ωB97M-V//ωB97X-D3(BJ) gives the gas-phase dissociative ionization e⁻ + MoCp2Me → MoCpMe⁺ + Cp + 2 e⁻ (remark: not checked against measurements) a 0 K thermochemical threshold energy of 10.35 eV.
r²SCAN-D4//ωB97X-D3(BJ) predicts that gas-phase dissociative attachment (e + CF3OCF=CF2 → F + CF3OCFCF⁻) (parent molecule: perfluoro(methyl vinyl ether)) (remark: not checked against measurements) has a 0 K thermochemical threshold energy of 2.93 eV.
ωB97M-V//ωB97X-D3(BJ) gives electron-induced heterolytic cleavage of gas-phase Se(NH2) into the Se cation and the NH2 anion (remark: not checked against measurements) a 0 K thermochemical threshold energy of 11.79 eV.
CCSD(T)//ωB97X-D3(BJ) predicts that the gas-phase dissociative electron attachment e⁻ + HCOOMe → CH3OCO⁻ + H (parent molecule: methyl formate) (remark: not checked against measurements) has a 0 K thermochemical threshold energy of 2.87 eV.
B2GP-PLYP-D3(BJ)//ωB97X-D3(BJ) predicts that the gas-phase dissociative ionization e⁻ + NEtMe2 → NEtMe⁺ (rearranged) + CH3 + 2 e⁻ (parent molecule: ethyldimethylamine) (remark: this method's mean absolute error is over its lab check's limit) has a 0 K thermochemical threshold energy of 8.32 eV.
ωB97M-V//ωB97X-D3(BJ) predicts that the gas-phase dissociative ionization e⁻ + TiCpBr3 → TiCpBr2 + Br⁺ + 2 e⁻ (remark: not checked against measurements; far from the other functionals) has a 0 K thermochemical threshold energy of 14.35 eV.
ωB97M-V//ωB97X-D3(BJ) predicts that the gas-phase dissociative electron attachment e⁻ + ZrCl3(OSiMe3) → ZrCl3⁻ + OSiMe3 (remark: not checked against measurements; a ground state's spin is unsure) has a 0 K thermochemical threshold energy of 4.34 eV.
PBE0-D3(BJ)//ωB97X-D3(BJ) gives the RhF2 + Cl⁻ channel of DEA to gaseous RhF2Cl (remark: not checked against measurements) a 0 K thermochemical threshold energy of -1.43 eV.
r²SCAN-D4//ωB97X-D3(BJ) gives the gas-phase dissociative ionization e⁻ + SiMe2(NEtMe) → SiMe(NEtMe) + CH3⁺ + 2 e⁻ (remark: not checked against measurements) a 0 K thermochemical threshold energy of 12.27 eV.
ωB97M-V//ωB97X-D3(BJ) gives AsH2⁻ formation by electron attachment to gas-phase AsH3 with loss of a neutral hydrogen atom (remark: not checked against measurements) a 0 K thermochemical threshold energy of 1.91 eV.
ωB97M-V//ωB97X-D3(BJ) gives the gas-phase dissociative electron attachment e⁻ + WCp(CO)(NO) → W(CO)(NO) + Cp⁻ (remark: not checked against measurements; the double hybrid and the other functionals disagree; a ground state's spin is unsure) a 0 K thermochemical threshold energy of 3.39 eV.
ωB97M-V//ωB97X-D3(BJ) gives the gas-phase dissociative electron attachment e⁻ + Hdmae → dmae⁻ + H (parent molecule: 2-dimethylaminoethanol, dmae: 2-dimethylaminoethoxyl radical) (remark: not checked against measurements) a 0 K thermochemical threshold energy of 2.67 eV.
B2GP-PLYP-D3(BJ)//ωB97X-D3(BJ) gives the gas-phase dissociative electron attachment e⁻ + MoCp2(OH) → MoCp(OH)⁻ + Cp (remark: not checked against measurements; spin-contaminated; an electronic state is unsure) a 0 K thermochemical threshold energy of 3.49 eV.
CCSD(T)//ωB97X-D3(BJ) predicts that the SiH2 + F⁻ channel of DEA to gaseous SiH2F (remark: not checked against measurements) has a 0 K thermochemical threshold energy of 2.02 eV.
CCSD(T)//ωB97X-D3(BJ) gives the gas-phase dissociative ionization e⁻ + AlCl3(NHMe2) → AlCl3 + HNMe2⁺ + 2 e⁻ (remark: not checked against measurements) a 0 K thermochemical threshold energy of 10.18 eV.
CCSD(T)//ωB97X-D3(BJ) predicts that the gas-phase dissociative electron attachment e⁻ + SnH3(OH) → SnH2(OH)⁻ + H (remark: not checked against measurements) has a 0 K thermochemical threshold energy of 1.07 eV.